DFT results

At the r2SCAN+rVV10 level, acetic acid adsorbed on graphite(0001) (coverage 0.77 per nm², intact) shows a d_min(C_ads···C_surf), nonbonded of 3.21 Å, a largest change in C-H bond length on adsorption of 0.002 Å, a largest change in C-O bond length on adsorption of 0.002 Å and a largest change in O-H bond length on adsorption of 0.001 Å.